Calculated properties

HSE06 gives a (100)-oriented CaBa surface (space group #129) (d_slab = 11.7 Å) a calculated band gap of 0.00 eV.